First-principles data

Crystal & Case & Theory & Remark & Result \\
\hline
bare Cu(111) & reaction SiMe2(C2H4CF3)(NMe2) → SiMe2(C2H4CF3)* + NMe2* (SiMe2(C2H4CF3)(NMe2) = (dimethylamino)dimethyl(3,3,3-trifluoropropyl)silane), 0.88 nm² cell & r2SCAN+rVV10 & crowded by its periodic images & dTS(Si–N) of the bond cleaved in the reaction 2.42 Å; minimum possible magnitude of the transition state's imaginary frequency 149 cm-1 \\
bare (110) face of tungsten & reaction SiH(NMe2)3 → SiH(NMe2)2* + NMe2* (SiH(NMe2)3 = tris(dimethylamino)silane), 1.13 nm² of surface per supercell & r2SCAN+rVV10 & - & dTS(Si–N) of the bond cleaved in the reaction 2.25 Å; minimum possible magnitude of the transition state's imaginary frequency 240 cm-1 \\
H-terminated 4H-SiC(0001) (one H per surface Si atom) & reaction Si-H* + Hf(NMe2)4 → Si-NMe2* + HfH(NMe2)3 (Hf(NMe2)4 = tetrakis(dimethylamido)hafnium), 0.98 nm² of surface per supercell & r2SCAN+rVV10 & on the hexagonally stacked one of this polytype's two terraces & dTS(Si–N) of the bond formed in the reaction 2.22 Å; dTS(Hf–H) of the bond formed in the reaction 2.31 Å; dTS(Si–H) of the bond cleaved in the reaction 1.62 Å; minimum possible magnitude of the transition state's imaginary frequency 57 cm-1 \\
amorphous SiO2 with 4.1 OH per nm² & etch step (*O)SiF3 + NH3(g) → *OH + SiF3(NH2)(g) (NH3 breaking the last Si-O back bond; once the site has reacted with 2 HF), at the Si that starts bonded to F at 1.56, F at 1.57, F at 1.57 and O at 1.60 Å, whose 1.60 Å bond breaks, 1.45 nm² cell & r2SCAN+rVV10 & one patch of a glass that a learned potential made; one site of one small amorphous model; the surface is metastable, as it has a lower form & Si-N distance at the transition state (a bond that the reaction forms) 1.76 Å; O-H distance at the transition state (a bond that the reaction forms) 1.63 Å; scissile N–H bond length in the transition structure 1.07 Å; scissile Si–O bond length in the transition structure 2.68 Å \\
Si(111) covered by 1 ML H (one per top Si atom) & etch step (*Si)3SiH + NH3(g) → (*Si)2SiH(NH2) + *SiH (NH3 breaking the Si-Si back bond), periodic surface cell, 1.15 nm² in area & r2SCAN+rVV10 & - & Si-N separation at the saddle point (bond formed in the reaction) 1.81 Å; Si-H separation at the saddle point (bond formed in the reaction) 1.73 Å; N-H separation at the saddle point (bond broken in the reaction) 1.31 Å; Si-Si distance at the transition state, a bond that the reaction breaks 3.37 Å; lower-bound estimate of the imaginary harmonic frequency at the transition state 990 cm-1 \\
bare Ru(0001) & reaction SiH3(NiPr2) → SiH3* + NiPr2* (dissociative adsorption), 1.01 nm² cell & r2SCAN+rVV10 & other bonds change too & TS bond length of the Si–N bond that is cleaved 2.69 Å; lower-bound estimate of the transition structure's imaginary frequency 221 cm-1 \\